Calculated properties

At the DFT (PBEsol) level, Ag2 Ca1 S2 (P-3m1, No. 164) shows a single-crystal elastic constant C13 of 49.33 GPa, a single-crystal elastic constant C33 of 104.1 GPa, a single-crystal elastic constant C44 of 32.76 GPa, a median ħω of optical transitions of 4.841 eV, a Hill-averaged Poisson ratio of 0.313 and an isotropic aggregate V_P of 4.555 km/s. At the DFT-LDA level, Al3 Fe5 (Cmmm, No. 65) shows a volume of 10.8 Å³/atom. At the DFT (PBEsol) level, Fe1 Hf2 Mn3 (R-3m, No. 166) (remark: doubtful: the average over energy may be far from the value at the Fermi level itself, and can even change the other way) shows a density of electronic states g(E) within roughly 0.2 eV on either side of the Fermi level of 0.934 states/eV per atom. At the HSE06 hybrid DFT level, TiVPt2Se8 (P2/m) shows a net spin moment of 0.10 Bohr magnetons per atom. According to DFT (PBEsol), Cd5 Fe1 Zr6 (Immm, No. 71) (at a pressure of 4 GPa) has a volume of 19.3 Å³/atom. According to r2SCAN meta-GGA, Au1 Co6 In4 Sn1 (P3m1, No. 156) has an E_form of 0.20 eV/atom. At the PET-MAD-S 1.6 (machine-learned potential) level, La2 Ni2 O7 (Fd-3m, No. 227) shows a volume of 12.1 Å³/atom. At the DFT (PBEsol) level, Rb4 Sb4 Ti1 Zr1 (I222, No. 23) shows an E_form of -0.43 eV/atom.